With r2SCAN, we obtain for AlAu4P10 in R3m an imaginary part of the interband dielectric function at 0.5 eV of 11, an imaginary part of the interband dielectric function at 0.75 eV of 7.7, an imaginary part of the interband dielectric function at 1 eV of 5.5, an imaginary part of the interband dielectric function at 1.25 eV of 3.1, an imaginary part of the interband dielectric function at 1.5 eV of 4.1 and an imaginary part of the interband dielectric function at 2 eV of 6.5.
With r2SCAN, we obtain for Cu2RhFe in I-4m2 an average Bader volume of Fe of 10.6 Å³, an average Bader volume of Rh of 16.1 Å³ and an average Bader volume of Cu of 11.4 Å³.
With r2SCAN, we obtain for Pr7Li8Ge10 in Cmmm a bulk modulus B0 of 63 GPa.
Calculations on UNaK2Br8 in P2/m with r2SCAN+U yield a calculated bandgap energy of 0.8 eV.